tetragonal Fe1 Ge1 Hf1(100) surface (space group I4/mmm), thickness t = 3.7 Å | PET-OMat-S (machine-learned potential) | E_surf 1.9 J m-2
hexagonal yttrium selenide fluoride(112̄0) surface (space group P6₃/mmc), thickness t = 3.9 Å | vdW-DF2 (remark: doubtful: it includes the strain energy of another functional's geometry) | E_surf 0.3 J m-2
orthorhombic Ca1 Sn1 Zn1(001) surface (space group Pnma), thickness t = 15.9 Å | HSE06 hybrid DFT (remark: doubtful: it includes the strain energy of another functional's geometry) | E_surf 0.8 J m-2
antifluorite lithium sulphide(110) surface (space group Fm3̄m), thickness t = 12.0 Å | vdW-DF (remark: doubtful: it includes the strain energy of another functional's geometry) | E_surf 0.7 J m-2
hexagonal Al6 Sc2 Zr1(101̄0) surface (space group P6/mmm), thickness t = 6.6 Å | DFT (PBEsol) | E_surf 1.4 J m-2
trigonal Al1 Pd4 Zn1 Zr2(101̄0) surface (space group P3̄m1), thickness t = 3.7 Å | DFT-LDA (remark: doubtful: it includes the strain energy of another functional's geometry) | E_surf 2.4 J m-2
monoclinic Ge1 Se2 Te3 Y6(010) surface (space group C2/m), thickness t = 6.2 Å | SevenNet-0 (machine-learned potential) | E_surf 0.6 J m-2
monoclinic Mg2 S4 Se1 Zn3(010) surface (space group Cm), thickness t = 3.9 Å | HISS+SOC (remark: doubtful: it includes the strain energy of another functional's geometry) | E_surf 0.4 J m-2
YFeSi (space group P4/nmm), (100) surface, 12.0 Å film | DFT (PBEsol) | E_surf 1.9 J m-2
BaPd2Ge (space group R-3m), (11-20) surface, 13.1 Å film | optB88-vdW (remark: doubtful: it includes the strain energy of another functional's geometry) | E_surf 1.0 J m-2
orthorhombic Hf1 Mo1 N2(010) surface (space group Pnma), thickness t = 4.5 Å | r²SCAN+SOC (remark: doubtful: it includes the strain energy of another functional's geometry) | E_surf 2.5 J m-2
tetragonal Co5 Fe1 Zn2(100) surface (space group I4/mmm), thickness t = 5.9 Å | r2SCAN meta-GGA (remark: doubtful: it includes the strain energy of another functional's geometry) | E_surf 2.2 J m-2